First-principles data

crystal	system	method	remark	reaction energy E$_{rxn}$, non-interacting separate adsorbates [eV]
reaction Si(CH3)3(OC(CF3)(CHC(CF3)(O)))* → hfac* + Si(CH3)3* on Ru(0001)	hfac: hexafluoroacetylacetonate	RPBE//rev-vdW-DF2	not checked against measurements	0.04